Q: What does r²SCAN+D3(BJ) give for 2H-SnS₂ (space group P3̄m1)?
A: The ΔHf is -0.61 eV atom⁻¹.
In experiments on it, the formation enthalpy is -154 kJ/mol (298 K).